Computed values

Formula  Case  Theory  Remark  Log10 of the rate constant of crossing the barrier in s⁻¹ (from the adsorbed state, 400 °C)
α-cristobalite SiO2(101) with 4.9 single silanols per nm²  reaction O-Mn(iPr-amd)* + N2H4 → O-Mn(NHNH2)* + HiPr-amd (co-reactant's ligand exchange; following O-H* + Mn(iPr-amd)2 → O-Mn(iPr-amd)* + HiPr-amd; the grafted Mn is bonded to one O and one OH of the surface; iPr-amd = N,N'-diisopropylacetamidinato), 1.63 nm² cell  transition-state theory on ωB97M-V//r2SCAN+rVV10  r2SCAN+rVV10 missed its lab check on barriers; a barrierless path may exist; a lower path may exist; the products lie above the transition state  7.1